First-principles data

r²SCAN+rVV10 on rescaled rev-vdW-DF2 geometries gives a single silicon atom substituted into the ruthenium lattice 2.1 Å beneath the (0001) face (remark: the same calculation in rev-vdW-DF2 missed its lab check on pure metals) a substitution energy of Si for Ru relative to bulk Si and bulk Ru of -0.72 eV and a segregation energy relative to the equivalent site 4.2 Å below the surface (negative if this site is favored) of -0.37 eV.